formula & symmetry & case & functional & remark & formation energy E$_f$ [eV] \\
\hline
Nb2CO & R-3m & neutral C vacancy, 28-atom cell, from the pure elements & MACE-MPA-0 (machine-learned potential) & - & 1.1 \\
trigonal In$_2$AlN$_3$ (indium aluminum nitride) & P3m1 & neutral N vacancy (VN) (site 6 of 6), supercell size: 36 atoms, reference: pure elements & r2SCAN & - & 3.9 \\
monoclinic TaNbC (tantalum niobium carbide) & P2/m & neutral Nb vacancy (VNb), supercell size: 24 atoms, reference: pure elements & SevenNet-0 (machine-learned potential) & - & 3.9 \\
TaWN2 & Pmm2 & neutral H interstitial, 24-atom cell, from the pure elements & r²SCAN+D3(BJ)+SOC & doubtful: it includes the strain energy of another functional's geometry & 1.5 \\
monoclinic TiTaNbC$_3$ (titanium tantalum niobium carbide) & Cm & neutral Ta antisite on the Ti site (TaTi), in-plane strain: +0.75% biaxial, plane: (10-10), cell size: 24 atoms, μ$_i$ = μ$_i$(pure element) & LDA & - & 0.5 \\
hexagonal WSiC$_2$ & P6$_3$mc & neutral Si vacancy (VSi), supercell size: 32 atoms, reference: pure elements & PBEsol & doubtful: it includes the strain energy of another functional's geometry & 4.2 \\
SnGeO4 & P2/c & neutral O vacancy (next to 1 Ge and 2 Sn), 24-atom cell, from the pure elements & r2SCAN & - & 4.5 \\
hexagonal WSeTe & P-6m2 & neutral Se antisite on the Te site (SeTe), supercell size: 24 atoms, reference: pure elements & PET-OMat-S+D3(BJ) (machine-learned potential) & - & -0.7 \\
ScHfSi & P63/mmc & neutral Sc vacancy, 36-atom cell, from the pure elements & PBEsol & - & 1.9 \\
hexagonal Zr$_2$TaC (zirconium tantalum carbide) & P6$_3$/mmc & neutral C vacancy (VC), supercell size: 32 atoms, reference: pure elements & PBEsol & - & 2.0 \\
B1 silver(I) chloride & - & neutral Cl vacancy (VCl), 32-site supercell, μ_Ag at the Ag-rich limit & PBEsol & - & 0.6 \\
Mg4ZrTiO8 & C2/m & neutral Mg vacancy (6-fold site), 28-atom cell, from the pure elements & LDA & doubtful: it includes the strain energy of another functional's geometry & 8.6 \\
rhombohedral Ge$_3$C & R3m & neutral Ge vacancy (VGe) (next to 1 C), 28-site supercell, μ_Ge at the Ge-rich limit & AM05 & doubtful: it includes the strain energy of another functional's geometry & 0.3 \\
monoclinic In$_5$P$_2$As$_2$Sb & Cm & neutral In vacancy (VIn) (site 5 of 5), supercell size: 30 atoms, reference: pure elements & PBE & doubtful: it includes the strain energy of another functional's geometry & 0.5 \\
orthorhombic Cs$_2$SiAs$_2$ & Ibam & neutral Cs vacancy (VCs), supercell size: 30 atoms, reference: pure elements & PBEsol & - & 1.8 \\
alpha-silicon nitride & - & neutral Si vacancy (VSi) (site 2 of 2), 28-site supercell, μ_N at the N-rich limit & PET-OMat-S+D3(BJ) (machine-learned potential) & - & 8.8 \\
Cu2AlGaSe4 & I-4 & neutral Cu-on-Al antisite, 40-atom cell, from the pure elements & PBE & - & 1.9 \\
orthorhombic lithium chromate & Cmcm & neutral Li vacancy (VLi) (6-fold site), supercell size: 28 atoms, reference: pure elements & PBEsol & - & 5.6 \\
ZrSnTe4 & - & neutral Te vacancy (next to 1 Sn and 2 Zr) in a sheet, 36-atom cell, from the pure elements & PET-OMAD-S (machine-learned potential) & - & 0.7 \\
InGaPAs & P3m1 & neutral In vacancy (next to 4 As), 32-atom cell, from the pure elements & PBE & doubtful: it includes the strain energy of another functional's geometry & 1.5 \\
NbWTe4 & P-6m2 & neutral Te vacancy (next to 3 W), 24-atom cell, from the pure elements & rev-vdW-DF2 & - & 3.2 \\
trigonal Zr$_2$WMoS$_8$ (zirconium tungsten molybdenum sulfide) & P3m1 & neutral S vacancy (VS) (site 6 of 8), supercell size: 36 atoms, reference: pure elements & PET-OMat-S (machine-learned potential) & doubtful: it includes the strain energy of another functional's geometry & 1.8 \\
rock salt zinc(II) oxide & - & neutral O vacancy (VO), 32-site supercell, μ_O at the O-rich limit & PBE & - & 3.9 \\
Cu2ZnSnSe4 & I-42m & neutral Cu vacancy, 32-atom cell, from the pure elements & LDA & doubtful: it includes the strain energy of another functional's geometry & 0.8 \\
monoclinic Ge$_7$Si$_3$ & Cm & neutral Ge antisite on the Si site (GeSi) (site 3 of 3), 30-site supercell, μ_Si at the Si-rich limit & LDA & doubtful: it includes the strain energy of another functional's geometry & -0.1 \\
trigonal Cd$_6$S$_5$Se & P3m1 & neutral S vacancy (VS) (site 1 of 5), supercell size: 36 atoms, reference: pure elements & WC & doubtful: it includes the strain energy of another functional's geometry & 2.8 \\
NiSbSe & P213 & neutral Ni-on-Se antisite, 24-atom cell, from the pure elements & r2SCAN & - & 2.2 \\
rhombohedral InGaCuO$_4$ (indium gallium copper oxide) & R3m & neutral In vacancy (VIn), supercell size: 28 atoms, reference: pure elements & MACE-MPA-0 (machine-learned potential) & - & 5.5 \\
rhombohedral LaGaSc$_2$O$_6$ (lanthanum gallium scandium oxide) & R3 & neutral native O interstitial (O$_\text{i}$), supercell size: 40 atoms, reference: pure elements & r2SCAN & doubtful: it includes the strain energy of another functional's geometry & 1.0 \\
monoclinic intermetallic CuAl$_6$ & C2/m & neutral Cu vacancy (VCu), 35-site supercell, μ_Al at the Al-rich limit & PET-MAD-S 1.6 (machine-learned potential) & - & 0.7 \\
tetragonal Al$_3$As$_2$Sb & I-4m2 & neutral As vacancy (VAs), supercell size: 30 atoms, reference: pure elements & r²SCAN+D4 & doubtful: it includes the strain energy of another functional's geometry & 4.6 \\
ZnCd2Se2Te & P3m1 & neutral Zn-on-Te antisite, 24-atom cell, from the pure elements & PET-MAD-S 1.6 (machine-learned potential) & - & 3.7 \\